{"formula": "interstitial H in the SiO2/Si(001) interface region", "case": "interface 1, 1.2 Å deep in Si, 2 bonded Si neighbours when charged +1, 1 when charged -1", "xc": "HSE06 hybrid DFT", "remark": "one site in one model; a metastable level; this method missed its lab check", "trap energy ET − EV for the +1/0 transition, referenced to the Si valence band [eV]": 0.78, "E_CBM(Si) − ε(+1/0) [eV]": 0.34, "thermodynamic transition level ε(+1/0) relative to the valence band maximum of amorphous SiO2 [eV]": 4.38, "energy from the +1/0 transition level up to the amorphous SiO2 CBM [eV]": 3.09, "trap energy ET − EV for the 0/-1 transition, referenced to the Si valence band [eV]": 0.65, "E_CBM(Si) − ε(0/-1) [eV]": 0.48}